{"compound": "zirconium (Zr)", "space_group": "No. 225", "method": "MS-PBEl", "density of states within about 0.4 eV of the Fermi level [states/eV per atom]": 1.458}